Relaxed structures from a DFT study of the reaction AlCl3(g) → AlCl2* + Cl* (dissociative adsorption; the two halves go to the two atoms of one dimer) at whichever two nearby dimer atoms give the lowest path (bare Si and bare Si) on clean Si(001)-2×1

They can include metastable forms, forms that only their symmetry keeps from distorting, and reference structures, such as a clean host or a free molecule. Many lattices were held, and may come from another functional. Learned potentials proposed many of the starting structures, and made any amorphous part.

A slab (1 Al, 3 Cl, 32 H and 112 Si atoms), relaxed in r2SCAN+rVV10 with the first 64 atoms held:
148
Lattice="15.3748 0 0 0 15.3748 0 0 0 25" pbc="T T F"
H 1.922 0.789 6
H 5.766 0.789 6
H 9.609 0.789 6
H 13.453 0.789 6
H 1.922 3.055 6
H 5.766 3.055 6
H 9.609 3.055 6
H 13.453 3.055 6
H 1.922 4.633 6
H 5.766 4.633 6
H 9.609 4.633 6
H 13.453 4.633 6
H 1.922 6.899 6
H 5.766 6.899 6
H 9.609 6.899 6
H 13.453 6.899 6
H 1.922 8.476 6
H 5.766 8.476 6
H 9.609 8.476 6
H 13.453 8.476 6
H 1.922 10.742 6
H 5.766 10.742 6
H 9.609 10.742 6
H 13.453 10.742 6
H 1.922 12.32 6
H 5.766 12.32 6
H 9.609 12.32 6
H 13.453 12.32 6
H 1.922 14.586 6
H 5.766 14.586 6
H 9.609 14.586 6
H 13.453 14.586 6
Si 1.922 1.922 6.968
Si 5.766 1.922 6.968
Si 9.609 1.922 6.968
Si 13.453 1.922 6.968
Si 1.922 5.766 6.968
Si 5.766 5.766 6.968
Si 9.609 5.766 6.968
Si 13.453 5.766 6.968
Si 1.922 9.609 6.968
Si 5.766 9.609 6.968
Si 9.609 9.609 6.968
Si 13.453 9.609 6.968
Si 1.922 13.453 6.968
Si 5.766 13.453 6.968
Si 9.609 13.453 6.968
Si 13.453 13.453 6.968
Si 0 1.922 8.327
Si 3.844 1.922 8.327
Si 7.687 1.922 8.327
Si 11.531 1.922 8.327
Si 0 5.766 8.327
Si 3.844 5.766 8.327
Si 7.687 5.766 8.327
Si 11.531 5.766 8.327
Si 0 9.609 8.327
Si 3.844 9.609 8.327
Si 7.687 9.609 8.327
Si 11.531 9.609 8.327
Si 0 13.453 8.327
Si 3.844 13.453 8.327
Si 7.687 13.453 8.327
Si 11.531 13.453 8.327
Si 3.859 0 9.678
Si 7.619 0 9.68
Si 11.547 0 9.688
Si 15.313 0 9.675
Si 3.887 3.841 9.678
Si 7.663 3.848 9.691
Si 11.597 3.847 9.689
Si 15.367 3.841 9.681
Si 3.85 7.687 9.68
Si 7.619 7.688 9.678
Si 11.567 7.687 9.68
Si 15.324 7.688 9.678
Si 3.888 11.534 9.677
Si 7.664 11.527 9.691
Si 11.597 11.527 9.689
Si 15.367 11.534 9.681
Si 1.893 0 10.926
Si 9.571 0 10.939
Si 1.892 7.687 10.948
Si 9.589 7.687 10.912
Si 9.64 3.845 10.952
Si 1.944 3.853 10.957
Si 1.944 11.523 10.957
Si 9.64 11.529 10.953
Si 5.734 0 11.136
Si 13.429 0 11.136
Si 5.773 3.834 11.126
Si 13.494 3.841 11.135
Si 5.731 7.687 11.129
Si 13.443 7.687 11.137
Si 5.773 11.54 11.126
Si 13.494 11.534 11.135
Si 1.915 1.912 12.253
Si 9.604 1.922 12.279
Si 1.934 5.77 12.277
Si 9.619 5.796 12.267
Si 1.935 9.605 12.275
Si 9.619 9.577 12.27
Si 1.916 13.463 12.255
Si 9.604 13.453 12.278
Si 5.746 1.918 12.545
Si 13.477 1.92 12.545
Si 5.69 5.754 12.52
Si 13.519 5.762 12.538
Si 5.69 9.62 12.52
Si 13.519 9.613 12.538
Si 5.746 13.457 12.544
Si 13.477 13.455 12.544
Si 7.728 5.775 13.726
Si 7.727 9.598 13.727
Si 0.122 1.811 13.802
Si 7.771 1.802 13.806
Si 3.722 2.02 13.794
Si 11.443 2.016 13.788
Si 11.486 5.646 13.772
Si 3.696 5.729 13.805
Si 0.144 5.898 13.83
Si 0.146 9.476 13.828
Si 3.695 9.646 13.805
Si 11.488 9.733 13.775
Si 3.723 13.357 13.795
Si 11.443 13.363 13.788
Si 0.122 13.564 13.803
Si 7.77 13.572 13.806
Si 2.835 0.001 14.542
Si 10.547 0.002 14.539
Si 8.689 3.807 14.529
Si 0.999 3.852 14.512
Si 0.999 11.522 14.512
Si 8.687 11.566 14.529
Si 10.764 7.689 14.566
Si 8.402 7.687 14.907
Si 3.126 7.688 14.997
Si 10.916 3.843 15.225
Si 3.213 3.857 15.194
Si 3.212 11.519 15.193
Si 10.915 11.537 15.225
Si 0.61 0 15.273
Si 8.32 -0.001 15.263
Si 0.673 7.688 15.332
Cl 7.817 7.686 16.894
Al 4.188 7.689 17.172
Cl 4.635 5.912 18.186
Cl 4.631 9.466 18.187

A slab (1 Al, 3 Cl, 32 H and 112 Si atoms), relaxed in r2SCAN+rVV10 with the first 64 atoms held:
148
Lattice="15.3748 0 0 0 15.3748 0 0 0 25" pbc="T T F"
H 1.922 0.789 6
H 5.766 0.789 6
H 9.609 0.789 6
H 13.453 0.789 6
H 1.922 3.055 6
H 5.766 3.055 6
H 9.609 3.055 6
H 13.453 3.055 6
H 1.922 4.633 6
H 5.766 4.633 6
H 9.609 4.633 6
H 13.453 4.633 6
H 1.922 6.899 6
H 5.766 6.899 6
H 9.609 6.899 6
H 13.453 6.899 6
H 1.922 8.476 6
H 5.766 8.476 6
H 9.609 8.476 6
H 13.453 8.476 6
H 1.922 10.742 6
H 5.766 10.742 6
H 9.609 10.742 6
H 13.453 10.742 6
H 1.922 12.32 6
H 5.766 12.32 6
H 9.609 12.32 6
H 13.453 12.32 6
H 1.922 14.586 6
H 5.766 14.586 6
H 9.609 14.586 6
H 13.453 14.586 6
Si 1.922 1.922 6.968
Si 5.766 1.922 6.968
Si 9.609 1.922 6.968
Si 13.453 1.922 6.968
Si 1.922 5.766 6.968
Si 5.766 5.766 6.968
Si 9.609 5.766 6.968
Si 13.453 5.766 6.968
Si 1.922 9.609 6.968
Si 5.766 9.609 6.968
Si 9.609 9.609 6.968
Si 13.453 9.609 6.968
Si 1.922 13.453 6.968
Si 5.766 13.453 6.968
Si 9.609 13.453 6.968
Si 13.453 13.453 6.968
Si 0 1.922 8.327
Si 3.844 1.922 8.327
Si 7.687 1.922 8.327
Si 11.531 1.922 8.327
Si 0 5.766 8.327
Si 3.844 5.766 8.327
Si 7.687 5.766 8.327
Si 11.531 5.766 8.327
Si 0 9.609 8.327
Si 3.844 9.609 8.327
Si 7.687 9.609 8.327
Si 11.531 9.609 8.327
Si 0 13.453 8.327
Si 3.844 13.453 8.327
Si 7.687 13.453 8.327
Si 11.531 13.453 8.327
Si 3.858 0 9.68
Si 7.622 0 9.678
Si 11.551 0 9.691
Si 15.315 0 9.677
Si 3.89 3.84 9.677
Si 7.663 3.847 9.69
Si 11.592 3.844 9.684
Si 15.366 3.84 9.678
Si 3.855 7.687 9.681
Si 7.619 7.688 9.681
Si 11.567 7.687 9.681
Si 15.331 7.688 9.682
Si 3.89 11.534 9.678
Si 7.663 11.528 9.69
Si 11.592 11.53 9.685
Si 15.366 11.535 9.678
Si 1.892 0 10.931
Si 9.573 0 10.937
Si 9.59 7.687 10.915
Si 1.945 3.849 10.953
Si 9.638 3.845 10.952
Si 1.901 7.687 10.957
Si 1.945 11.525 10.953
Si 9.638 11.529 10.952
Si 5.738 -0.001 11.132
Si 13.434 -0.001 11.143
Si 5.775 3.836 11.127
Si 13.487 3.828 11.123
Si 5.732 7.687 11.136
Si 13.446 7.687 11.136
Si 5.775 11.538 11.127
Si 13.487 11.545 11.124
Si 1.916 1.916 12.257
Si 9.604 1.92 12.276
Si 1.953 5.765 12.276
Si 9.618 5.794 12.268
Si 1.953 9.61 12.277
Si 9.618 9.579 12.27
Si 1.918 13.459 12.258
Si 9.605 13.454 12.276
Si 5.75 1.917 12.54
Si 13.494 5.745 12.519
Si 5.694 5.752 12.527
Si 5.694 9.623 12.527
Si 13.494 9.629 12.52
Si 5.751 13.457 12.539
Si 13.478 1.92 12.552
Si 13.478 13.453 12.551
Si 7.733 5.78 13.732
Si 7.733 9.592 13.734
Si 0.126 1.809 13.813
Si 7.772 1.8 13.805
Si 3.729 2.021 13.79
Si 11.44 2.015 13.791
Si 11.479 5.644 13.771
Si 3.703 5.725 13.824
Si 0.128 5.815 13.785
Si 0.128 9.557 13.786
Si 3.703 9.65 13.823
Si 11.479 9.735 13.772
Si 3.73 13.356 13.791
Si 11.44 13.364 13.79
Si 0.126 13.563 13.813
Si 7.773 13.571 13.803
Si 2.843 0.001 14.534
Si 10.538 0.002 14.54
Si 8.691 3.807 14.526
Si 8.691 11.565 14.527
Si 1.037 3.82 14.558
Si 10.773 7.689 14.575
Si 1.035 11.552 14.558
Si 8.415 7.686 14.927
Si 3.218 7.688 15.022
Si 0.703 7.685 15.074
Si 3.257 3.847 15.224
Si 10.916 3.841 15.227
Si 3.256 11.529 15.222
Si 10.916 11.538 15.227
Si 0.622 -0.001 15.276
Si 8.31 15.372 15.267
Cl 7.876 7.683 16.918
Al 2.021 7.685 17.173
Cl 1.959 5.863 18.23
Cl 1.94 9.507 18.23

A slab (1 Al, 3 Cl, 32 H and 112 Si atoms), relaxed in r2SCAN+rVV10 with the first 64 atoms held:
148
Lattice="15.3748 0 0 0 15.3748 0 0 0 25" pbc="T T F"
H 1.922 0.789 6
H 5.766 0.789 6
H 9.609 0.789 6
H 13.453 0.789 6
H 1.922 3.055 6
H 5.766 3.055 6
H 9.609 3.055 6
H 13.453 3.055 6
H 1.922 4.633 6
H 5.766 4.633 6
H 9.609 4.633 6
H 13.453 4.633 6
H 1.922 6.899 6
H 5.766 6.899 6
H 9.609 6.899 6
H 13.453 6.899 6
H 1.922 8.476 6
H 5.766 8.476 6
H 9.609 8.476 6
H 13.453 8.476 6
H 1.922 10.742 6
H 5.766 10.742 6
H 9.609 10.742 6
H 13.453 10.742 6
H 1.922 12.32 6
H 5.766 12.32 6
H 9.609 12.32 6
H 13.453 12.32 6
H 1.922 14.586 6
H 5.766 14.586 6
H 9.609 14.586 6
H 13.453 14.586 6
Si 1.922 1.922 6.968
Si 5.766 1.922 6.968
Si 9.609 1.922 6.968
Si 13.453 1.922 6.968
Si 1.922 5.766 6.968
Si 5.766 5.766 6.968
Si 9.609 5.766 6.968
Si 13.453 5.766 6.968
Si 1.922 9.609 6.968
Si 5.766 9.609 6.968
Si 9.609 9.609 6.968
Si 13.453 9.609 6.968
Si 1.922 13.453 6.968
Si 5.766 13.453 6.968
Si 9.609 13.453 6.968
Si 13.453 13.453 6.968
Si 0 1.922 8.327
Si 3.844 1.922 8.327
Si 7.687 1.922 8.327
Si 11.531 1.922 8.327
Si 0 5.766 8.327
Si 3.844 5.766 8.327
Si 7.687 5.766 8.327
Si 11.531 5.766 8.327
Si 0 9.609 8.327
Si 3.844 9.609 8.327
Si 7.687 9.609 8.327
Si 11.531 9.609 8.327
Si 0 13.453 8.327
Si 3.844 13.453 8.327
Si 7.687 13.453 8.327
Si 11.531 13.453 8.327
Si 3.859 0 9.683
Si 7.623 0 9.679
Si 11.546 0 9.688
Si 15.31 0 9.678
Si 3.89 3.842 9.679
Si 7.67 3.842 9.682
Si 11.589 3.844 9.688
Si 15.356 3.843 9.688
Si 3.865 7.687 9.677
Si 7.636 7.687 9.678
Si 11.563 7.687 9.677
Si 15.321 7.687 9.679
Si 3.89 11.533 9.679
Si 7.67 11.533 9.682
Si 11.588 11.53 9.688
Si 15.355 11.531 9.687
Si 1.889 0.001 10.932
Si 9.573 0 10.941
Si 1.901 7.687 10.934
Si 9.599 7.687 10.925
Si 1.942 3.847 10.956
Si 9.633 3.844 10.952
Si 1.941 11.53 10.955
Si 9.632 11.531 10.953
Si 5.739 -0.001 11.137
Si 13.427 0 11.141
Si 5.783 3.828 11.117
Si 13.479 3.843 11.147
Si 5.748 7.687 11.125
Si 13.439 7.687 11.14
Si 5.783 11.546 11.117
Si 13.478 11.531 11.147
Si 1.92 1.914 12.266
Si 9.607 1.918 12.273
Si 1.958 5.778 12.266
Si 9.65 5.781 12.257
Si 1.956 9.598 12.264
Si 9.647 9.593 12.259
Si 1.919 13.463 12.265
Si 9.607 13.457 12.275
Si 5.766 1.919 12.545
Si 5.737 5.746 12.506
Si 5.736 9.628 12.507
Si 5.766 13.455 12.545
Si 13.462 1.918 12.555
Si 13.448 5.77 12.553
Si 13.446 9.604 12.553
Si 13.461 13.457 12.555
Si 7.776 5.77 13.71
Si 7.774 9.6 13.714
Si 0.114 1.799 13.811
Si 7.788 1.8 13.81
Si 3.74 2.019 13.794
Si 11.43 2.013 13.801
Si 3.736 5.705 13.785
Si 11.418 5.702 13.809
Si 0.121 5.812 13.78
Si 0.119 9.562 13.779
Si 3.734 9.672 13.781
Si 11.416 9.672 13.809
Si 3.739 13.358 13.793
Si 11.43 13.361 13.802
Si 0.113 13.575 13.81
Si 7.787 13.572 13.811
Si 2.858 0.001 14.548
Si 10.53 -0.001 14.542
Si 1.043 3.809 14.526
Si 8.722 3.8 14.528
Si 1.041 11.565 14.524
Si 8.719 11.571 14.53
Si 8.42 7.684 14.906
Si 10.815 7.686 14.917
Si 0.886 7.688 14.984
Si 3.309 7.69 14.996
Si 10.932 3.846 15.227
Si 3.253 3.855 15.213
Si 3.25 11.521 15.209
Si 10.93 11.527 15.227
Si 0.632 0 15.277
Si 8.303 -0.001 15.274
Cl 7.463 7.673 16.789
Al 4.382 7.71 17.191
Cl 4.656 9.511 18.216
Cl 4.593 5.934 18.273

A slab (1 Al, 3 Cl, 32 H and 112 Si atoms), relaxed in r2SCAN+rVV10 with the first 64 atoms held:
148
Lattice="15.3748 0 0 0 15.3748 0 0 0 25" pbc="T T F"
H 1.922 0.789 6
H 5.766 0.789 6
H 9.609 0.789 6
H 13.453 0.789 6
H 1.922 3.055 6
H 5.766 3.055 6
H 9.609 3.055 6
H 13.453 3.055 6
H 1.922 4.633 6
H 5.766 4.633 6
H 9.609 4.633 6
H 13.453 4.633 6
H 1.922 6.899 6
H 5.766 6.899 6
H 9.609 6.899 6
H 13.453 6.899 6
H 1.922 8.476 6
H 5.766 8.476 6
H 9.609 8.476 6
H 13.453 8.476 6
H 1.922 10.742 6
H 5.766 10.742 6
H 9.609 10.742 6
H 13.453 10.742 6
H 1.922 12.32 6
H 5.766 12.32 6
H 9.609 12.32 6
H 13.453 12.32 6
H 1.922 14.586 6
H 5.766 14.586 6
H 9.609 14.586 6
H 13.453 14.586 6
Si 1.922 1.922 6.968
Si 5.766 1.922 6.968
Si 9.609 1.922 6.968
Si 13.453 1.922 6.968
Si 1.922 5.766 6.968
Si 5.766 5.766 6.968
Si 9.609 5.766 6.968
Si 13.453 5.766 6.968
Si 1.922 9.609 6.968
Si 5.766 9.609 6.968
Si 9.609 9.609 6.968
Si 13.453 9.609 6.968
Si 1.922 13.453 6.968
Si 5.766 13.453 6.968
Si 9.609 13.453 6.968
Si 13.453 13.453 6.968
Si 0 1.922 8.327
Si 3.844 1.922 8.327
Si 7.687 1.922 8.327
Si 11.531 1.922 8.327
Si 0 5.766 8.327
Si 3.844 5.766 8.327
Si 7.687 5.766 8.327
Si 11.531 5.766 8.327
Si 0 9.609 8.327
Si 3.844 9.609 8.327
Si 7.687 9.609 8.327
Si 11.531 9.609 8.327
Si 0 13.453 8.327
Si 3.844 13.453 8.327
Si 7.687 13.453 8.327
Si 11.531 13.453 8.327
Si 3.863 0 9.684
Si 7.63 -0.001 9.686
Si 11.547 0.001 9.684
Si 15.317 0.002 9.677
Si 3.906 3.844 9.679
Si 7.672 3.844 9.684
Si 11.598 3.844 9.678
Si 15.357 3.844 9.687
Si 3.864 7.687 9.684
Si 7.63 7.688 9.687
Si 11.546 7.686 9.684
Si 15.317 7.685 9.676
Si 3.907 11.531 9.682
Si 7.658 11.531 9.679
Si 11.584 11.531 9.679
Si 15.359 11.531 9.684
Si 1.893 0.002 10.937
Si 1.953 3.845 10.939
Si 9.645 3.844 10.933
Si 1.894 7.686 10.935
Si 1.953 11.532 10.941
Si 9.624 11.531 10.929
Si 9.586 -0.001 10.952
Si 9.585 7.687 10.954
Si 5.739 -0.001 11.142
Si 13.431 0.013 11.127
Si 5.79 3.844 11.135
Si 13.478 3.843 11.144
Si 5.74 7.688 11.141
Si 13.43 7.674 11.127
Si 5.787 11.531 11.145
Si 13.473 11.532 11.129
Si 1.922 1.923 12.264
Si 9.611 1.93 12.267
Si 1.922 5.767 12.264
Si 9.613 5.756 12.27
Si 1.924 9.607 12.262
Si 9.565 9.619 12.26
Si 9.565 13.443 12.26
Si 1.925 13.456 12.265
Si 5.76 1.926 12.545
Si 5.759 5.762 12.544
Si 13.476 9.599 12.521
Si 13.476 13.463 12.522
Si 13.449 1.922 12.555
Si 13.45 5.765 12.554
Si 5.768 9.605 12.553
Si 5.769 13.457 12.553
Si 11.435 9.605 13.739
Si 11.433 13.456 13.739
Si 0.107 1.815 13.8
Si 7.788 1.832 13.792
Si 3.735 2.031 13.802
Si 11.421 2.044 13.812
Si 11.424 5.641 13.816
Si 3.735 5.66 13.802
Si 0.107 5.871 13.8
Si 7.787 5.852 13.793
Si 0.111 9.495 13.799
Si 7.796 9.553 13.801
Si 3.738 9.712 13.798
Si 3.74 13.353 13.799
Si 7.797 13.512 13.803
Si 0.111 13.565 13.8
Si 2.852 0.002 14.539
Si 10.469 0.051 14.537
Si 0.991 3.843 14.534
Si 8.683 3.843 14.549
Si 10.474 7.635 14.539
Si 2.849 7.688 14.538
Si 0.985 11.53 14.528
Si 10.647 11.53 14.826
Si 8.272 11.532 15.004
Si 8.266 7.691 15.212
Si 3.207 11.532 15.245
Si 8.262 15.372 15.221
Si 0.625 0.003 15.262
Si 3.215 3.845 15.261
Si 10.912 3.842 15.283
Si 0.622 7.683 15.265
Cl 11.155 11.527 16.959
Al 8.719 11.525 17.415
Cl 8.483 9.727 18.471
Cl 8.483 13.312 18.489

A slab (1 Al, 3 Cl, 32 H and 112 Si atoms), relaxed in r2SCAN+rVV10 with the first 64 atoms held:
148
Lattice="15.3748 0 0 0 15.3748 0 0 0 25" pbc="T T F"
H 1.922 0.789 6
H 5.766 0.789 6
H 9.609 0.789 6
H 13.453 0.789 6
H 1.922 3.055 6
H 5.766 3.055 6
H 9.609 3.055 6
H 13.453 3.055 6
H 1.922 4.633 6
H 5.766 4.633 6
H 9.609 4.633 6
H 13.453 4.633 6
H 1.922 6.899 6
H 5.766 6.899 6
H 9.609 6.899 6
H 13.453 6.899 6
H 1.922 8.476 6
H 5.766 8.476 6
H 9.609 8.476 6
H 13.453 8.476 6
H 1.922 10.742 6
H 5.766 10.742 6
H 9.609 10.742 6
H 13.453 10.742 6
H 1.922 12.32 6
H 5.766 12.32 6
H 9.609 12.32 6
H 13.453 12.32 6
H 1.922 14.586 6
H 5.766 14.586 6
H 9.609 14.586 6
H 13.453 14.586 6
Si 1.922 1.922 6.968
Si 5.766 1.922 6.968
Si 9.609 1.922 6.968
Si 13.453 1.922 6.968
Si 1.922 5.766 6.968
Si 5.766 5.766 6.968
Si 9.609 5.766 6.968
Si 13.453 5.766 6.968
Si 1.922 9.609 6.968
Si 5.766 9.609 6.968
Si 9.609 9.609 6.968
Si 13.453 9.609 6.968
Si 1.922 13.453 6.968
Si 5.766 13.453 6.968
Si 9.609 13.453 6.968
Si 13.453 13.453 6.968
Si 0 1.922 8.327
Si 3.844 1.922 8.327
Si 7.687 1.922 8.327
Si 11.531 1.922 8.327
Si 0 5.766 8.327
Si 3.844 5.766 8.327
Si 7.687 5.766 8.327
Si 11.531 5.766 8.327
Si 0 9.609 8.327
Si 3.844 9.609 8.327
Si 7.687 9.609 8.327
Si 11.531 9.609 8.327
Si 0 13.453 8.327
Si 3.844 13.453 8.327
Si 7.687 13.453 8.327
Si 11.531 13.453 8.327
Si 3.862 0 9.687
Si 7.622 0 9.679
Si 11.546 0 9.684
Si 15.313 0 9.679
Si 3.902 3.841 9.678
Si 7.672 3.843 9.684
Si 11.588 3.845 9.686
Si 15.355 3.844 9.683
Si 3.859 7.687 9.684
Si 7.635 7.687 9.68
Si 11.559 7.687 9.68
Si 15.312 7.687 9.681
Si 3.902 11.533 9.678
Si 7.672 11.532 9.684
Si 11.587 11.53 9.686
Si 15.355 11.531 9.683
Si 1.891 -0.001 10.939
Si 9.574 0 10.934
Si 1.949 3.843 10.937
Si 1.89 7.687 10.94
Si 9.594 7.688 10.934
Si 1.949 11.532 10.936
Si 9.633 3.847 10.953
Si 9.632 11.528 10.953
Si 5.741 -0.001 11.145
Si 13.427 0 11.135
Si 5.789 3.83 11.128
Si 13.479 3.845 11.14
Si 5.745 7.687 11.129
Si 13.431 7.687 11.145
Si 5.789 11.544 11.129
Si 13.479 11.529 11.14
Si 1.923 1.923 12.263
Si 9.607 1.916 12.268
Si 1.919 5.763 12.263
Si 9.653 5.776 12.265
Si 1.919 9.611 12.262
Si 9.651 9.599 12.265
Si 1.923 13.451 12.264
Si 9.607 13.459 12.268
Si 13.458 1.92 12.543
Si 5.743 5.756 12.521
Si 5.743 9.618 12.522
Si 13.458 13.455 12.542
Si 5.769 1.92 12.557
Si 13.448 5.761 12.553
Si 13.448 9.614 12.552
Si 5.77 13.454 12.557
Si 7.782 5.763 13.743
Si 7.781 9.611 13.745
Si 0.108 1.817 13.798
Si 7.798 1.799 13.815
Si 3.736 2.027 13.8
Si 11.431 2.017 13.794
Si 3.733 5.655 13.797
Si 11.423 5.709 13.808
Si 0.103 5.865 13.797
Si 0.103 9.508 13.796
Si 3.732 9.722 13.797
Si 11.422 9.668 13.804
Si 3.737 13.348 13.802
Si 11.432 13.36 13.792
Si 0.107 13.555 13.799
Si 7.798 13.574 13.815
Si 2.846 0 14.535
Si 10.546 0.001 14.545
Si 0.995 3.842 14.538
Si 8.746 3.794 14.538
Si 2.86 7.688 14.534
Si 0.996 11.53 14.538
Si 8.748 11.579 14.54
Si 8.573 7.687 14.831
Si 10.947 7.69 15.007
Si 10.952 3.849 15.224
Si 0.634 7.687 15.241
Si 10.955 11.527 15.222
Si 0.622 -0.001 15.253
Si 8.32 0 15.28
Si 3.223 3.842 15.261
Si 3.223 11.533 15.263
Cl 8.07 7.682 16.968
Al 10.502 7.699 17.417
Cl 10.763 5.91 18.481
Cl 10.728 9.506 18.461

A slab (1 Al, 3 Cl, 32 H and 112 Si atoms), relaxed in r2SCAN+rVV10 with the first 64 atoms held:
148
Lattice="15.3748 0 0 0 15.3748 0 0 0 25" pbc="T T F"
H 1.922 0.789 6
H 5.766 0.789 6
H 9.609 0.789 6
H 13.453 0.789 6
H 1.922 3.055 6
H 5.766 3.055 6
H 9.609 3.055 6
H 13.453 3.055 6
H 1.922 4.633 6
H 5.766 4.633 6
H 9.609 4.633 6
H 13.453 4.633 6
H 1.922 6.899 6
H 5.766 6.899 6
H 9.609 6.899 6
H 13.453 6.899 6
H 1.922 8.476 6
H 5.766 8.476 6
H 9.609 8.476 6
H 13.453 8.476 6
H 1.922 10.742 6
H 5.766 10.742 6
H 9.609 10.742 6
H 13.453 10.742 6
H 1.922 12.32 6
H 5.766 12.32 6
H 9.609 12.32 6
H 13.453 12.32 6
H 1.922 14.586 6
H 5.766 14.586 6
H 9.609 14.586 6
H 13.453 14.586 6
Si 1.922 1.922 6.968
Si 5.766 1.922 6.968
Si 9.609 1.922 6.968
Si 13.453 1.922 6.968
Si 1.922 5.766 6.968
Si 5.766 5.766 6.968
Si 9.609 5.766 6.968
Si 13.453 5.766 6.968
Si 1.922 9.609 6.968
Si 5.766 9.609 6.968
Si 9.609 9.609 6.968
Si 13.453 9.609 6.968
Si 1.922 13.453 6.968
Si 5.766 13.453 6.968
Si 9.609 13.453 6.968
Si 13.453 13.453 6.968
Si 0 1.922 8.327
Si 3.844 1.922 8.327
Si 7.687 1.922 8.327
Si 11.531 1.922 8.327
Si 0 5.766 8.327
Si 3.844 5.766 8.327
Si 7.687 5.766 8.327
Si 11.531 5.766 8.327
Si 0 9.609 8.327
Si 3.844 9.609 8.327
Si 7.687 9.609 8.327
Si 11.531 9.609 8.327
Si 0 13.453 8.327
Si 3.844 13.453 8.327
Si 7.687 13.453 8.327
Si 11.531 13.453 8.327
Si 3.859 0 9.687
Si 7.624 0 9.682
Si 11.544 0 9.687
Si 15.31 0 9.681
Si 3.904 3.841 9.678
Si 7.672 3.842 9.684
Si 11.59 3.844 9.686
Si 15.354 3.844 9.684
Si 3.859 7.687 9.682
Si 7.63 7.687 9.676
Si 11.563 7.687 9.675
Si 15.315 7.687 9.681
Si 3.902 11.533 9.679
Si 7.67 11.534 9.683
Si 11.59 11.531 9.686
Si 15.356 11.531 9.684
Si 9.574 0.002 10.945
Si 1.951 3.84 10.935
Si 1.893 7.687 10.941
Si 9.594 7.687 10.916
Si 1.951 11.528 10.939
Si 9.632 11.534 10.947
Si 1.889 15.372 10.939
Si 9.634 3.848 10.95
Si 5.738 0 11.143
Si 13.424 -0.001 11.141
Si 5.791 3.833 11.131
Si 13.478 3.846 11.143
Si 5.742 7.686 11.129
Si 13.434 7.687 11.141
Si 5.789 11.541 11.131
Si 13.481 11.529 11.142
Si 9.648 5.783 12.25
Si 9.645 9.598 12.239
Si 1.922 1.921 12.263
Si 9.609 1.923 12.276
Si 1.929 5.761 12.261
Si 1.923 9.608 12.269
Si 1.921 13.45 12.265
Si 9.608 13.456 12.277
Si 13.454 1.921 12.548
Si 5.754 5.758 12.526
Si 5.75 9.614 12.525
Si 13.454 9.609 12.55
Si 13.455 13.452 12.549
Si 5.767 1.921 12.556
Si 13.449 5.766 12.553
Si 5.764 13.454 12.553
Si 7.8 5.791 13.738
Si 7.798 9.581 13.728
Si 0.108 1.814 13.799
Si 7.793 1.806 13.817
Si 3.735 2.027 13.801
Si 11.43 2.025 13.806
Si 3.742 5.654 13.8
Si 11.412 5.708 13.793
Si 0.111 5.865 13.79
Si 0.105 9.501 13.803
Si 3.74 9.721 13.804
Si 11.412 9.663 13.771
Si 3.734 13.348 13.802
Si 11.431 13.355 13.808
Si 0.106 13.553 13.803
Si 7.788 13.575 13.814
Si 2.846 0.001 14.535
Si 0.993 3.841 14.535
Si 8.734 3.807 14.533
Si 2.866 7.686 14.53
Si 0.992 11.526 14.539
Si 8.723 11.569 14.517
Si 10.546 0.002 14.55
Si 8.486 7.688 14.962
Si 10.889 7.698 14.97
Si 10.943 3.863 15.236
Si 0.643 7.68 15.243
Si 10.93 11.505 15.209
Si 8.319 0.001 15.272
Si 3.218 3.841 15.26
Si 3.217 11.534 15.264
Si 0.623 15.373 15.256
Cl 7.659 7.707 16.867
Al 11.733 7.865 17.23
Cl 13.249 9.252 17.624
Cl 11.077 6.671 18.804
